Simulation summary

* amorphous SiO2 with 4.1 OH per nm², band of the bend of OH bonded to Si (mixed with the Si-O stretch of OH bonded to Si; motion of the slab's own bonds; the 2nd highest in wavenumber of 3 such; one mode per cell) at the reacting site before the step O-H* + SiMe3Cl → O-SiMe3* + HCl, 1.5 nm² cell: r²SCAN+rVV10 (remark: one small patch, and a learned potential made the glass) weight of the assigned motion in the band 33 %
* β-Si₃N₄(0001) with 6.0 NH₂/nm² and 6.0 NH/nm², band of the rock of CH3 bonded to N (mixed with the rock of CH3 bonded to C; the higher in wavenumber of 2 such; 3 modes per cell) at the reacting site after the step N-H* + Hf(NEtMe)4 → N-Hf(NEtMe)3* + HNEtMe, 1.5 nm² cell: r²SCAN+rVV10 (remark: the product may have lower forms) weight of the assigned motion in the band 38 %
* hydroxylated monoclinic HfO2(-111), with 2.3 terminal OH and 2.3 bridging OH per nm², band of the skeletal bend at W bonded to five F and two O (mixed with the skeletal bend at Hf bonded to F and six O; the 3rd highest in wavenumber of 3 such; one mode per cell) at the reacting site after the step O-H* + WF6 → O-WF5* + HF, 1.3 nm² cell: r²SCAN+rVV10 (remark: the product may have lower forms; less sure, as it couples to atoms that were held) weight of the assigned motion in the band 69 %
* otherwise H-terminated Si(110), band of the Si-Si stretch of SiH3 bonded to Si (mixed with the motion of the slab's own bonds; Si-Si stretch of SiH2 bonded to two Si; one mode per cell) at the reacting site after the step Si2H6(g) → Si2H5* + H* (at two bonded surface atoms (bare Si and bare Si)), 1.3 nm² cell: r²SCAN+rVV10 (remark: the product may have lower forms; less sure, as it couples to atoms that were held) weight of the assigned motion in the band 41 %
* fluorinated α-Al2O3(0001), with 15.3 bridging F per nm², band of the antisymmetric Al-F stretch of F bonded to two Al (mixed with the motion of the slab's own bonds; skeletal bend at Al bonded to three F and three O; the lower in wavenumber of 2 such; 8 modes per cell), 1.4 nm² cell: r²SCAN+rVV10 (remark: less sure, as it couples to atoms that were held) weight of the assigned motion in the band 54 %